marcasite-type osmium ditelluride, temperature: 300, bands: hse06, carriers: electrons, doping: 19; strained cells' stresses (r²SCAN); longitudinal elastic constant supplied to AMSET 244 GPa